Calculated properties

NH4SbCl6 (C2/c); r2SCAN+rVV10; CBM effective mass: 2.50 m0
ordered InAs$_{0.75}$P$_{0.25}$ (Pmm2, No. 25); GW (G0W0@r2SCAN); calculated smallest direct band-gap energy E$_g$,dir: 0.57 eV; Z$_{VBM}$: 0.73; QP weight at the CBM: 0.75; calculated energy gap including spin-orbit interaction: 0.48 eV; calculated smallest same-k valence-to-conduction gap with SOC: 0.48 eV
YbSr$_2$Na$_3$Sb$_2$As (Amm2, No. 38); r2SCAN+rVV10; principal component of the electric field gradient at the strontium site: 4.46 ×10²¹ V/m²; Sr quadrupolar asymmetry parameter η$_Q$: 0.21; magnitude of e²qQ/h at the Sr site: 32.9 MHz; max. NQR freq. (Sr): 5.46 MHz; principal component of the electric field gradient at the antimony site: -1.17 ×10²¹ V/m²; Sb quadrupolar asymmetry parameter η$_Q$: 0.89
IrRh$_5$Cr$_2$ (Amm2, No. 38); DFT-r2SCAN; partial DOS of Cr 3d states at E$_F$ per eV and Cr atom: 1.07; partial DOS of Rh 4d states at E$_F$ per eV and Rh atom: 0.87; partial DOS of Ir 5d states at E$_F$ per eV and Ir atom: 0.76